Computed values

formula	space group	system	functional	remark	result
Cd8Se5Te3	P3m1	neutral Te vacancy (site 1 of 3), 48-atom cell	HSE06	-	mean outward relaxation of the nearest neighbours around the defect -0.371 angstrom; largest displacement magnitude among host-lattice atoms 0.674 angstrom
MgPd3In3	R-3m, #166	neutral missing In atom, periodic cell with 28 atoms	r2SCAN	-	mean outward relaxation of the nearest neighbours around the defect 0.058 angstrom; largest displacement magnitude among host-lattice atoms 0.166 angstrom
ScTi2Ir9	P4/mmm	neutral Ir vacancy (site 1 of 4), 48-atom cell	r2SCAN	-	mean outward relaxation of the nearest neighbours around the defect -0.010 angstrom; largest displacement magnitude among host-lattice atoms 0.077 angstrom
SrBiVO5	P-1, #2	neutral missing O atom (site 4 of 5), periodic cell with 32 atoms	HSE06	-	mean outward relaxation of the nearest neighbours around the defect -0.131 angstrom; largest displacement magnitude among host-lattice atoms 0.534 angstrom
Sr2GdRuO6	P21/c	neutral Gd-on-Sr antisite, 40-atom cell	PBEsol	not the ground state	mean outward relaxation of the nearest neighbours around the defect -0.136 angstrom; largest displacement magnitude among host-lattice atoms 0.252 angstrom
MnPd14Ga	P4/mmm	neutral Mn-on-Pd antisite (site 3 of 5), 32-atom cell	r2SCAN	-	mean outward relaxation of the nearest neighbours around the defect -0.017 angstrom; largest displacement magnitude among host-lattice atoms 0.030 angstrom
CdZnGeO4	Cm, #8	neutral missing O atom (site 2 of 8), periodic cell with 28 atoms	r2SCAN	-	mean outward relaxation of the nearest neighbours around the defect -0.119 angstrom; largest displacement magnitude among host-lattice atoms 0.949 angstrom
Ta7Mo	R-3m, #166	neutral Ta-on-Mo antisite, periodic cell with 32 atoms	r2SCAN	doubtful: the result may have an error that comes from the set-up or the analysis	mean outward relaxation of the nearest neighbours around the defect 0.048 angstrom